DFT results

crystal	space group	system	method	result
Hf3TaNi2(110) surface	#42	8.8 Å film	HSE06	calculated band gap Eg 0.0 eV
tetragonal tungstia	#129	Ir_{W}, 1 in 8	LAK	net μ_spin per cell 3 μ_B; maximum site-projected spin moment 1.366 μ_B